Calculated properties

GGA-PBE predicts that a D0a TaNi3(100) slab (10.6 Å film) has a specific surface energy of 2.21 J m⁻².
GGA-PBEsol gives the (010) surface of Hg2ZnTe3 (space group Imm2) (13.8 Å film) an electron affinity of 4.38 eV.
PBE+D3(BJ) gives triclinic MoTe4Br (space group P-1) (remark: doubtful) an electron effective mass m* of 0.40 m0.
GGA-PBE predicts that the (100) face of rutile (TiO2) (9.2 Å film) (remark: doubtful: it includes the strain energy of another functional's geometry) has a specific surface energy of 0.68 J m⁻². When TiO2 (rutile, P42/mnm) is measured, the mean surface energy is 2.2 J/m² (calorimetry).
MACE-MPA-0 (machine-learned potential) predicts that cubic Cs2NaScI6 (space group Fm-3m) has a cell volume per atom of 45.3 Å^3/atom.
LDA predicts that a neutral Li-on-Nb antisite in 2H-LiNbS2 (space group P63/mmc) (32-atom cell) (remark: doubtful) has a net magnetic moment of the simulation cell (spin only) of 0.376 Bohr magnetons and a largest local magnetic moment (spin contribution) of 0.066 Bohr magnetons.
PET-OMat-S (machine-learned potential) predicts that cubic MgIn3 (space group Pm-3m) has a cell volume per atom of 25.3 Å^3/atom.
PET-OMat-S (machine-learned potential) predicts that a trigonal GaAlN2(11-20) slab (space group P3m1) (6.3 Å film) has a specific surface energy of 1.92 J m⁻².
SCAN predicts that rhombohedral CrF3 (space group R-3c) has a largest local magnetic moment (spin contribution) of 2.839 Bohr magnetons. In the lab, it shows an ordered moment of 3 μB (rhombohedral VF3 type, for Cr, neutron diffraction).
GGA-PBEsol gives a R-Nb2O5(100) slab (space group C2/m) (12.9 Å film) an electron affinity of 4.61 eV. When Nb2O5 (phase not stated) is measured, the electron affinity is 4.33 eV.
AM05 gives TaNbAl6 (space group C2/m) an average DOS within approximately ±0.4 eV of the Fermi level of 0.165 states/eV per atom.
GGA-PBEsol gives rhombohedral Ta2Nb2C3 (space group R3m) an average DOS within approximately ±0.4 eV of the Fermi level of 0.358 states/eV per atom.